When the band of the antisymmetric Hf-O stretch of OH bonded to two Hf (3 modes per cell) at the reacting site before the step O-H* + (O)2HfCl2* → (O)3HfCl* + HCl (earlier: HfCl4 binds at O-H and loses Cl as HCl, then the grafted group loses Cl as HCl to another O-H; one surface proton had also moved) on hydroxylated m-HfO$_2$(001) surface at a bridging OH coverage of 7.6 nm⁻² (computational cell 1.1 nm² in area) is calculated with rev-vdW-DF2, the mean bond length ⟨r⟩ of the stretching bonds is 2.151 Å.

When one impact of a neutral 35 eV Ar atom on rearranged form of amorphous Al2O3 with F (incident along the normal, on a line that passes 1.32 Å from F 0.7 Å above the top and 1.45 Å from Al 0.5 Å below the top, slab at 0 K, depths below the host's highest atom, negative above it) is calculated with r2SCAN molecular dynamics (remark: one trajectory, not a mean; a learned potential made the glass), the ΔE$_{pot}$ at 1 fs is -0.02 eV, the ΔE$_{pot}$ at 6 fs is 0.10 eV, the ΔE$_{pot}$ at 11 fs is 1.12 eV, the ΔE$_{pot}$ at 16.1 fs is 4.36 eV, the ΔE$_{pot}$ at 21.4 fs is 4.64 eV and the ΔE$_{pot}$ at 27.1 fs is 5.96 eV.

We ran LDA on r2SCAN+rVV10 geometries on a shorted parallel-plate capacitor made of (0001)-oriented WZ Al$_{0.67}$Sc$_{0.33}$N and (111)-oriented, titanium-terminated TiN electrodes (8 cation planes thick, ordered alloy with zigzag chains of the rarer cation, rock-salt TiN strained to fit the film, abrupt single-domain model, with Nb in place of the metal of the electrode's first plane at its top interface, at the bottom electrode) (remark: the same calculation in r2SCAN+rVV10 missed its lab check; the electrode is strained by up to 5.6%; includes any change in the interface's bonding) and found that its change in electron barrier height on polarisation reversal (pointing away from the electrode minus towards it) is -0.94 eV.

When the etch step (*Ge)(*GeF)(*Si)SiF + H(g) → (*Ge)(*GeF)SiHF + *Si• (H• breaking the Si-Si back bond) on Si0.5Ge0.5(100)-(2×1), with one F on each dimer atom (at a site with one Si that starts bonded to F at 1.59, Si at 2.35, Ge at 2.39 and Ge at 2.47 Å, whose 2.35 Å bond breaks, 1.22 nm² cell) is calculated with HSE06-D3(BJ)//r2SCAN+rVV10 (remark: its k-points omit Γ, so the gap may be too wide; one random arrangement of the alloy), the calculated electronic band gap of the thin slab prior to the step, with surface states included is 1.82 eV, the vacuum-aligned HOMO level of the starting slab is -7.38 eV, the E$_{LUMO}$ (slab, before reaction, vs. vacuum) is -5.55 eV and the calculated E$_g$ of the thin slab with adsorbed products, surface states included is 1.03 eV.

We ran HSE06 hybrid DFT on titanium-site osmium (OsTi) in rutile (TiO$_2$) (total magnetization (μB): 2 for q = +2, 3 for q = +1) (remark: depends on the cell's size; such energies were too low in their lab check) and found that its photon energy of vertical emission on electron capture at charge +2, if radiative is 1.24 eV and its vertical absorption energy for exciting an electron from the defect at charge +1 to the conduction band is 2.93 eV.

We ran r2SCAN meta-GGA on IrO2 (P42/mnm) (rutile-type structure, in shear on (010) along [001], other stresses relaxed) (remark: run without spin, though a magnetic state lies lower at the highest stress) and found that its shear stress (true) at 1.4% applied shear strain is 1.64 GPa, its shear stress (true) at 3.5% applied shear strain is 4.11 GPa, its shear stress (true) at 7% applied shear strain is 8.23 GPa, its shear stress (true) at 10.5% applied shear strain is 12.4 GPa, its shear stress (true) at 14% applied shear strain is 16.6 GPa and its shear stress (true) at 17.5% applied shear strain is 20.7 GPa.

When a nitrogen–silicon defect pair (NO–SiAl) in rhombohedral LaAlO$_3$ (charge-state-specific ground-state geometry) is calculated with HSE06 hybrid DFT (remark: rough, as the host's stress is far from linear; the supercell may bias an open shell's anisotropy; it may have changed its form; not checked against measurements), the (+4/+1) charge transition level above the VBM at +1% strain under uniaxial stress along [100], most favorable defect orientation is 1.264 eV.

When Nb on Zr's site next to Sc on Zr's site in monoclinic ZrO2 (P21/c) (in its lowest form at each charge) is calculated with DD-r2SCAN (remark: not checked against measurements), the relaxation volume of the defect with charge 0 is -4.6 Å³, the biaxial strain coefficient of the formation energy, (001) plane, tensile strain positive, charge state q = 0 is 94 meV/% and the strain derivative of the defect formation energy under uniaxial tension along [100], charge state 0 is 25 meV/%.

We ran PBE0-D3(BJ) on the gas-phase reaction TiMe4 + H2S → TiMe3(SH) + CH4 (remark: not checked against measurements) and found that its entropy of reaction at 298 K and 1 bar is 13 J/(mol K).

We ran HSE06 hybrid DFT on Tc on Ge's site in rutile GeO2 (P42/mnm) (charge 0, spin 3/2, about D2h symmetry, nucleus: Ge with 6 O at 1.86 to 1.92 Å, 2.92 Å from the atom with the most spin, mean of 2 alike) and found that its ⁷³Ge quadrupolar coupling constant is -21.1 MHz, its asymmetry parameter η is 0.67, its site spin magnetisation (Voronoi-cell integration) is 0.010 electrons, its PAW-sphere s spin population of the atom is 0.009 electrons and its p-orbital spin population in the atom's PAW sphere is 0.004 electrons.

We ran r2SCAN on HSE06 geometries on N on O's site next to Sn on Ga's site in β-Ga2O3 (C2/m) (charge +1, spin 1/2, on the Ga site with 6 O at a mean 2.00 Å and the O site with 3 Ga at a mean 1.87 Å, about Cs symmetry, nucleus: Ga with 6 O at 1.93 to 2.09 Å, 3.42 Å from the atom with the most spin) (remark: the isotropic part lacks core polarization; in a test radical the isotropic part was over 25% off the all-electron value) and found that its isotropic hyperfine parameter a(⁶⁹Ga) is -6.44 MHz and its ⁶⁹Ga anisotropic hyperfine parameter b (A∥ = a + 2b) is 0.38 MHz.

We ran rev-vdW-DF2 on the COOH adsorbate on Rh(211) precovered with acetylacetonate (acac) at an areal density of 1.7 nm⁻² (1.78 nm² cell, acac: acetylacetonate) and found that its total net Bader charge summed over the adsorbate atoms is -0.24 e, its work function change upon adsorption, ΔΦ is 0.14 eV and its largest harmonic frequency of the adsorbed species is 3042 cm-1.

When O out-diffusion at the Ru(10$\bar{1}$1) surface (10.6 O/nm² adlayer (7/cell), weakest-bound atom, 2.15–4.3 Å deep → subsurface ≤ 2.15 Å deep, most stable site of each range, rest on the surface) is calculated with RPBE on rescaled rev-vdW-DF2 geometries (remark: not checked against measurements), the overall activation barrier E$_a$ (not ZPE-corrected) is 1.42 eV.

When In-Zn-O in the amorphous phase (In:Zn at. ratio 2:1) (undefected) is calculated with LAK ΔSCF on r2SCAN geometries (remark: such values missed their lab check; a learned potential made the glass), the change in the average core-level binding-energy difference O 1s minus Zn 2p from crystalline ZnO, maximum among 8 quenched samples is -0.40 eV and the 1σ of Δ⟨E$_B$(O 1s) − E$_B$(Zn 2p)⟩ over 8 quenched samples is 0.08 eV.

When zinc blende GaN with Li on 4.17% of the cation sites and P on 4.17% of the cation sites (stress-free, one quasi-random Ga44Li2P2N48 cell) is calculated with r2SCAN+rVV10, the effective coordination of Ga atoms is 3.9, the mean bond length at Ga sites is 1.939 Å, the effective coordination of P atoms is 4.0, the mean bond length at P sites is 1.683 Å, the effective coordination of Li atoms is 3.8 and the mean bond length at Li sites is 1.993 Å.

When cubic CdTe (F$\bar{4}$3m) (under (110)[1$\bar{1}$0] shear, all other stress components relaxed) is calculated with r2SCAN meta-GGA, the interatomic distance of the most elongated Cd-Te neighbor pair at 17.5% applied shear strain is 2.842 Å, the interatomic distance of the most elongated Cd-Te neighbor pair at 21% applied shear strain is 2.844 Å, the interatomic distance of the most elongated Cd-Te neighbor pair at 24.5% applied shear strain is 2.847 Å, the interatomic distance of the most elongated Cd-Te neighbor pair at 28% applied shear strain is 2.850 Å, the interatomic distance of the most elongated Cd-Te neighbor pair at 31.5% applied shear strain is 2.854 Å and the interatomic distance of the most elongated Cd-Te neighbor pair at 35% applied shear strain is 2.859 Å.